r2SCAN molecular dynamics predicts that the recoil ejection of O from the surface of aluminum (110) (clean starting surface, added oxygen coverage 26.7 nm⁻²) (topmost O, bonded to 2 Al atoms of the slab, initial velocity along the outward normal, 0.90 nm² supercell, T = 0 K) (remark: this method missed its lab check on differences between elements' cohesive energies; from the kinematics of one elastic head-on hit from behind, so not a sputtering threshold) has a minimum He ion energy needed to transfer the threshold recoil energy of 16.1 eV, a minimum Ne ion energy needed to transfer the threshold recoil energy of 10.4 eV, a minimum Ar ion energy needed to transfer the threshold recoil energy of 12.6 eV, a minimum Kr ion energy needed to transfer the threshold recoil energy of 19.1 eV, a minimum Xe ion energy needed to transfer the threshold recoil energy of 26.6 eV and a knock-on threshold (incident electron energy) of 70.2 keV.